{"compound": "intermediate of the gas-phase ligand exchange ScCp2Cl + Zn(C2H5)2 → Sc(C2H5)Cp2 + Zn(C2H5)Cl", "system": "singlet, containing both reactant and product bonds, off the reaction pathway", "method": "ωB97X-D3(BJ)", "Zn-Cl distance (bond that the reaction forms) [Å]": 2.39, "Zn-Cl Mayer bond order (bond that the reaction forms)": 0.42}